thermal ALD of Rh on Rh(111) from Rh(C2H4)2(acac), then N2O, doses: 10 Pa for 2 s then 100 Pa for 10 s, with 5 s purges, acac: acetylacetonate by a mean-field microkinetic model on rev-vdW-DF2 (worse than guessing on published processes) (remark: this model missed its lab check; the model has no sink for the precursor's carbon, so any that stays limits growth; self-limited growth) → net Rh atom uptake per ALD cycle at 300 °C 2.5 atoms/nm², net Rh atom uptake per ALD cycle at 400 °C 3.5 atoms/nm²
thermal ALD of RhSi on Si-terminated MnP-type RhSi(011) (axes b < a < c) from Rh(CH2CHCH2)(CO)2, then Si2H6, doses: 10 Pa for 2 s then 100 Pa for 10 s, with 5 s purges by a mean-field microkinetic model on rev-vdW-DF2 (worse than guessing on published processes) (remark: this model missed its lab check; growth from the precursor alone may be false; the model has no sink for the precursor's carbon, so any that stays limits growth; self-limited growth) → net Rh atom uptake per ALD cycle at 300 °C 11 atoms/nm², net Si atom uptake per ALD cycle at 300 °C 15 atoms/nm²